DFT results

SrCl2F4 (Fddd) by PBE0 => calculated band gap 5.38 eV
AgCuGa2Te2Se2 (C2, monoclinic), temperature: 300 by Boltzmann equation in the hybrid HSE06 => HSE06-BTE ⟨κl⟩ at 300 K 2.06 W/m·K, HSE06 Boltzmann-transport lattice thermal conductivity κl along the poorest-conducting direction at 300 K 1.87 W/m·K, max/min LTC anisotropy at 300 K (DFT-HSE06 + BTE) 1.24, average phonon linewidth as a percentage of frequency at 300 K from a BTE calculation at the HSE06 level 3.32 %, relative coherence contribution to the lattice thermal conductivity at 300 K (BTE, HSE06) 4.93 %
Sr2SnO4 (1 0 0) (P42/ncm, tetragonal) by r2SCAN => surface energy per unit area 1.11 J/m^2
TiV2O7 (C2, monoclinic) by r2SCAN+U, of the electrons alone, at long wavelengths => birefringence Δn 0.224, refraction index 2.187
LiIrIn2 (Fm-3m, cubic) by r2SCAN+rVV10 => current spin polarisation (positive for majority spin) 0.00 %, root mean square Fermi velocity 9.80 10⁵ m/s, ħω_p (minimum over directions) 7.18 eV, resistivity × mean free path (ρλ) 9.6 10⁻¹⁶ Ω m², minimum ρλ over the transport axes 9.6 10⁻¹⁶ Ω m², ρ0λ along the worst transport axis 9.6 10⁻¹⁶ Ω m²
AgGaGeSe4 (I-4, tetragonal), bands: hse06, direction: fastest, kelvin: 300, field: 100, length: 50 by ensemble Monte Carlo (on r2SCAN's valleys corrected by HSE06) => average electron transit velocity for the first 50 nm traveled in a 100 kV/cm field 1.68 10⁷ cm/s, Monte Carlo electron mobility along the field 830 cm2/V·s
Zn8Si18O41(BO3)2 (P1, triclinic) by r2SCAN (remark: without LO-TO splitting) => maximum zone-center phonon frequency (no LO-TO splitting) 1431 cm^-1
ZrGeO4 (I41/amd, tetragonal), wavelength: 193, thickness: 1200, diameter: 40, bias: 3, gap: HSE06, bands: semilocal by AMSET (on r2SCAN's bands) => electron mobility in the photodiode 49.3 cm2/V·s, hole drift mobility in the photodiode 7.3 cm2/V·s
LaRh3Te6 (Cmc21, orthorhombic), without spin polarization by HSE06 => average volume per atom 28.4 Å³ per atom
PtAu4 (I4/mmm, tetragonal) by r2SCAN => theoretical density 19.16 g cm⁻³, decomposition energy ΔEd (compound minus competing phases) 20 meV atom⁻¹, crystal binding energy relative to isolated atoms 3.82 eV per atom, DOS at the Fermi level 0.35 per eV per atom
Pd2CuZn2Al (Pmc21) by r2SCAN => bulk modulus K 151 GPa
SnGeTe2 (R3m, rhombohedral), temperature: 900, bands: hse06, carriers: electrons, doping: 19 by perturbation theory (r2SCAN) => electronic contribution to the dielectric constant as entered in AMSET 39.5
Zr3TiN4 (Pm-3m) by r2SCAN => average volume per atom 11.5 Å³ per atom
SrMo4O8 (1 0 0) (P-1, triclinic) by r2SCAN => surface energy per unit area 1.41 J/m^2
Ba2NiO4 (I4/mmm) by r2SCAN, for the best-conducting or the mean polarisation (remark: above a zero of ε1 at 1.53 eV that is too damped to count) => energy ħω_pl of the lowest plasma resonance (highest-conductivity or mean polarisation) 2.28 eV
K7NaSn2Ge6 (Pa-3, cubic) by HSE06 => calculated minimum direct energy gap 1.87 eV
Li4TaNb3O12 (R3, rhombohedral) by r2SCAN => shear modulus G 72 GPa, tensile modulus 181 GPa
VO (Pmmn), temperature: 300 by Boltzmann equation in the hybrid HSE06 => average phonon linewidth as a percentage of frequency at 300 K from a BTE calculation at the HSE06 level 0.60 %, relative coherence contribution to the lattice thermal conductivity at 300 K (BTE, HSE06) 0.00 %
NaNi3O6 (C2/m, monoclinic) by r2SCAN+U => formation enthalpy -1.01 eV per atom
KCdP3 (1 1 0) (P212121, orthorhombic) by r2SCAN (remark: perhaps lowered by a distortion) => surface energy per unit area 0.36 J/m^2
La2Ti4O11 (P63, hexagonal) by HSE06, on the structure from r2SCAN, of the electrons alone, at long wavelengths => optical birefringence from the HSE06 hybrid functional 0.044, refractive index n (HSE06) 2.319
Ag4MgCdGe2Te8 (P-4, tetragonal), temperature: 300 by Boltzmann equation in r2SCAN => directionally averaged lattice thermal conductivity κL at 300 K from the r2SCAN phonon BTE 0.96 W/m·K, r2SCAN BTE phonon thermal conductivity κph in the direction of poorest heat conduction at 300 K 0.91 W/m·K, lattice thermal conductivity anisotropy ratio κ_max/κ_min at 300 K (BTE, r2SCAN) 1.09, mean fractional phonon linewidth at T = 300 K from r²SCAN Boltzmann transport calculations 4.51 %
Zn2PtO4 (Imma, orthorhombic), temperature: 300 by HSE06 => lattice thermal conductivity along the most conductive direction at 300 K from the Boltzmann transport equation with HSE06 27.93 W/m·K, κL,avg (300 K, isotopically pure, BTE, HSE06) 20.04 W/m·K, τ_4ph⁻¹/τ_tot⁻¹ for heat-carrying phonons at T = 300 K (HSE06, Boltzmann equation) 6.5 %, phonon mean free path at 50% cumulative lattice thermal conductivity at 300 K (BTE, HSE06) 150.7 nm, lattice thermal conductivity along the a axis at 300 K from the Boltzmann transport equation with HSE06 14.18 W/m·K, lattice thermal conductivity along the b axis at 300 K from the Boltzmann transport equation with HSE06 27.93 W/m·K
Ti5Si4 (Pnma, orthorhombic) by r2SCAN => magnetic moment per atom 0.00 Bohr magnetons per atom